1. TiPtAu2 [P4/mmm]: DFT (PBEsol) compression modulus 194 GPa
2. hexagonal CsBrF₂ [P6₃/mmc, no. 194]: BLYP (remark: doubtful: it relaxed to a cell whose proportions differ from the given one's by over 8%) compression modulus 12 GPa
3. hexagonal lanthanum indium copper silicide La₂InCuSi₂ [P6̄m2, no. 187]: DFT (PBEsol) compression modulus 79 GPa
4. rhombohedral Pb₇S₂SeTe₄ [R3m, no. 160]: DFT (PBEsol) compression modulus 50 GPa
5. CaLu2O4 [Fd-3m]: DFT (PBEsol) compression modulus 128 GPa
6. tetragonal Ti-Cu compound Ti₃Cu₂ [I4/mmm, no. 139]: hybrid DFT (HSE06) compression modulus 132 GPa
7. trigonal zinc silicon nitride [P3m1, no. 156]: PET-MAD-S 1.6 (machine-learned potential) compression modulus 185 GPa
8. GaAsO4 [I-4]: DFT (r2SCAN) compression modulus 25 GPa
9. Sn5C4Ge [I-4]: DFT (PBEsol) compression modulus 109 GPa
10. tetragonal Nb-Mo-Co compound Nb₂MoCo [P4/mmm, no. 123]: DFT (PBEsol) compression modulus 201 GPa
11. orthorhombic LiSiNO [Pmmn, no. 59]: MACE-MPA-0+D3(BJ) (machine-learned potential) compression modulus 176 GPa
12. TlHI2 [I4/mcm]: DFT (PBEsol) compression modulus 16 GPa
13. MgCd3Hg2Se2Te4 [P1]: DFT (PBEsol) (remark: doubtful: it relaxed to a cell whose proportions differ from the given one's by over 8%) compression modulus 43 GPa
14. hexagonal vanadium zinc carbide V₃ZnC₂ [P6₃/mmc, no. 194]: hybrid DFT (HSE06) compression modulus 205 GPa
15. orthorhombic vanadium molybdenum silicide VMoSi [Ima2, no. 46]: DFT (PBEsol) compression modulus 230 GPa
16. rhombohedral In₂Ga₅P₃Bi₄ [R3m, no. 160]: PET-OMat-S (machine-learned potential) compression modulus 43 GPa
17. SrSiAs2 [I-42d]: PET-OMat-S (machine-learned potential) compression modulus 43 GPa
18. tetragonal K₂SbO₃F [I4mm, no. 107]: SevenNet-0 (machine-learned potential) compression modulus 66 GPa
19. Ga6N2SbAs3 [P1]: PET-OMAD-S (machine-learned potential) compression modulus 82 GPa
20. CsMg2Cd2Bi3 [P4mm]: DFT (PBEsol) compression modulus 23 GPa
21. monoclinic Bi₄Se₄IBr₂Cl [Cm, no. 8]: SevenNet-l3i5+D3(BJ) (machine-learned potential) compression modulus 20 GPa
22. ZrCo3B [Pm-3m]: HSE12s compression modulus 247 GPa
23. hexagonal MoSi₂C₃ [P6₃mc, no. 186]: DFT (PBEsol) compression modulus 225 GPa
24. trigonal silver zirconium phosphide Ag₂ZrP₂ [P3̄m1, no. 164]: DFT (PBEsol) compression modulus 121 GPa
25. cubic magnesium platinum gold antimonide Mg₄Pt₃AuSb₄ [P4̄3m, no. 215]: DFT (r2SCAN) compression modulus 96 GPa
26. rhombohedral cesium sodium antimonide CsNa₂Sb [R3m, no. 160]: MACE-MPA-0 (machine-learned potential) compression modulus 11 GPa
27. cubic scandium tantalum oxide Sc₃TaO [Pm3̄m, no. 221]: DFT (PBEsol) compression modulus 117 GPa
28. tetragonal Sr-Mg-Zn-Al compound SrMgZnAl₂ [I4̄m2, no. 119]: DFT (PBEsol) compression modulus 48 GPa
29. Cs2Li2SSe [P4mm]: DFT (PBEsol) compression modulus 22 GPa
30. rhombohedral calcium cadmium tungsten oxide Ca₂CdWO₆ [R3, no. 146]: DFT (PBEsol) compression modulus 118 GPa
31. rhombohedral Al₄Te₂SeS [R3m, no. 160]: rVV10 compression modulus 30 GPa
32. cubic Ag₃AsSe₄ [P4̄3m, no. 215]: DFT (PBEsol) compression modulus 58 GPa